Calculated properties

1. yttrium aluminum sulfide (YAl3S6) in P2, monoclinic: r²SCAN+rVV10 density 2.73 g/cm³, energy above competing phases 41 meV/atom, cohesive energy 4.92 eV/atom
2. TiNb3Se6 in P6322: r²SCAN+rVV10 density 6.51 g/cm³, energy above competing phases -20 meV/atom, cohesive energy 5.32 eV/atom, states at Fermi level 0.07 per eV per atom
3. bismuth chromium molybdenum oxide (Bi2CrMoO6) in R3, rhombohedral: r²SCAN density 8.71 g/cm³, energy above competing phases 190 meV/atom, cohesive energy 4.71 eV/atom
4. francium cesium platinum antimonide (FrCsPtSb2) in Cmcm, orthorhombic: r²SCAN+rVV10 density 6.76 g/cm³, energy above competing phases -7 meV/atom
5. K3Mn5Al2TiO16 in P-1, triclinic: r²SCAN+rVV10 density 3.85 g/cm³, energy above competing phases 34 meV/atom, cohesive energy 5.37 eV/atom
6. platinum germanide (Pt4Ge) in P-1, triclinic: r²SCAN density 18.44 g/cm³, energy above competing phases 34 meV/atom, cohesive energy 5.54 eV/atom, states at Fermi level 0.58 per eV per atom
7. thulium monotelluride (TmTe) in I41md, tetragonal: r²SCAN density 8.78 g/cm³, energy above competing phases 16 meV/atom, states at Fermi level 0.34 per eV per atom
8. ordered Ga0.5Al1.5O3 in P-1, triclinic: r²SCAN density 4.27 g/cm³, energy above competing phases 13 meV/atom, cohesive energy 6.06 eV/atom
9. barium ruthenium oxide (BaRu2O5) in R3m, rhombohedral: r²SCAN density 7.24 g/cm³, energy above competing phases 57 meV/atom, cohesive energy 5.27 eV/atom, states at Fermi level 0.28 per eV per atom
10. silicon monoxide (SiO) in P21, monoclinic: r²SCAN density 2.45 g/cm³, energy above competing phases 84 meV/atom, cohesive energy 5.94 eV/atom; vs experiment: SiO (phase not stated): density 2.13 g/cm³
11. bismuth rhodium sulfide (BiRh3S6) in Pc, monoclinic: r²SCAN+rVV10 density 6.33 g/cm³, energy above competing phases 40 meV/atom, cohesive energy 4.41 eV/atom
12. SrZnSn intermetallic in P63/mmc, hexagonal: r²SCAN density 5.33 g/cm³, energy above competing phases -47 meV/atom, cohesive energy 2.80 eV/atom, states at Fermi level 0.13 per eV per atom
13. Ru3Si in P4/mmm: r²SCAN density 10.59 g/cm³, energy above competing phases 77 meV/atom, cohesive energy 6.13 eV/atom, states at Fermi level 0.61 per eV per atom
14. ordered PaSe0.8S0.2 in R-3m, rhombohedral, ISPIN = 1: r²SCAN density 10.83 g/cm³, cohesive energy 5.89 eV/atom, states at Fermi level 1.742 per eV per atom
15. palladium rhodium selenide (Pd3RhSe4) in P2/m, monoclinic: r²SCAN density 7.73 g/cm³, energy above competing phases 89 meV/atom, cohesive energy 3.80 eV/atom, states at Fermi level 0.50 per eV per atom
16. yttrium palladium germanide (YPdGe) in Pnma, orthorhombic: r²SCAN density 7.62 g/cm³, energy above competing phases 15 meV/atom, cohesive energy 5.07 eV/atom, states at Fermi level 0.45 per eV per atom
17. Y2RuO6 in P21/c: r²SCAN density 5.58 g/cm³, energy above competing phases 32 meV/atom, cohesive energy 6.11 eV/atom
18. titanium ruthenium boride (TiRu3B2) in Cmc21, orthorhombic: r²SCAN density 9.04 g/cm³, energy above competing phases -21 meV/atom, cohesive energy 6.57 eV/atom, states at Fermi level 0.26 per eV per atom
19. Sb2Po2Te in R-3m, rhombohedral: r²SCAN+rVV10 density 7.68 g/cm³, energy above competing phases -17 meV/atom, cohesive energy 2.67 eV/atom, states at Fermi level 0.01 per eV per atom
20. LiCo2Ge in Fm-3m: r²SCAN density 7.61 g/cm³, energy above competing phases 95 meV/atom, cohesive energy 3.80 eV/atom, states at Fermi level 0.33 per eV per atom
21. osmium pentachloride (OsCl5) in P-1, triclinic: r²SCAN+rVV10 density 4.19 g/cm³, energy above competing phases -55 meV/atom, cohesive energy 3.17 eV/atom
22. Co6C9H14Se6 in Cm: r²SCAN density 3.42 g/cm³, energy above competing phases 71 meV/atom, cohesive energy 4.30 eV/atom
23. Cd4AlPTe4 in I-4, tetragonal: r²SCAN+rVV10 density 5.36 g/cm³, energy above competing phases 106 meV/atom, cohesive energy 2.72 eV/atom
24. Zr15N16 in Im-3m: r²SCAN density 6.92 g/cm³, energy above competing phases 18 meV/atom, cohesive energy 7.13 eV/atom, states at Fermi level 0.31 per eV per atom
25. tin molybdenum oxide (SnMoO5) in C2/c, monoclinic: r²SCAN+rVV10 density 4.44 g/cm³, energy above competing phases 132 meV/atom, cohesive energy 5.29 eV/atom
26. ScSnSbS5 in P21/m, monoclinic: r²SCAN+rVV10 density 3.88 g/cm³, energy above competing phases 19 meV/atom, cohesive energy 4.20 eV/atom
27. scandium aluminum telluride (ScAlTe3) in Cmc21, orthorhombic, ISPIN = 1: r²SCAN+rVV10 density 4.81 g/cm³, cohesive energy 4.08 eV/atom
28. magnesium nickel oxide (Mg2NiO3) in P-3m1, trigonal: r²SCAN+U density 4.65 g/cm³, energy above competing phases 12 meV/atom
29. B8 beryllium selenide: r²SCAN density 4.92 g/cm³, energy above competing phases 565 meV/atom, cohesive energy 3.54 eV/atom; vs experiment: BeSe (F-43m): cohesive energy 725 kJ/mol (heats of formation); BeSe (sphalerite, F-43m): density 4.315 g/cm³
30. barium aluminum tungsten nitride (Ba3AlWN5) in P21/c, monoclinic: r²SCAN density 6.31 g/cm³, cohesive energy 5.38 eV/atom
31. Mg7Mn4AlH24 in P-42m: r²SCAN density 2.74 g/cm³, energy above competing phases 28 meV/atom, cohesive energy 2.55 eV/atom
32. niobium silicide (Nb4Si3) in C2/c, monoclinic: r²SCAN density 6.82 g/cm³, energy above competing phases 35 meV/atom, cohesive energy 6.34 eV/atom, states at Fermi level 0.53 per eV per atom